Compound & Functional & Remark & Work of separation [J/m²] \\
\hline
ZrS (001) [P4/nmm] grown on Dy$_{2}$O$_{3}$ (110) [Ia$\bar{3}$] & r2SCAN+rVV10 & this method failed a lab check: work of separation & 0.81 \\